[a mean-field microkinetic model on RPBE//rev-vdW-DF2 (worse than guessing on published processes)] Mo growth on Mo(321) by thermal ALD with CpMo(η³-allyl)(CO)2 as the precursor and O2 followed by H2 as co-reactants, doses: 10 Pa for 2 s then 100 Pa for 10 s then 100 Pa for 10 s, with 5 s purges (remark: this model missed its lab check; every site acts as a step edge in the model; the precursor already loosens a ligand as it lands; the model has no sink for the precursor's carbon, so any that stays limits growth; saturation is unsure, as dense layers rebuild the surface; no growth of Mo, with solid Mo4O11 favoured; that may be false, as this functional puts deposition too far uphill): net Mo deposition per ALD cycle at 100 °C = 0.00 atoms/nm², net Mo deposition per ALD cycle at 200 °C = 0.00 atoms/nm²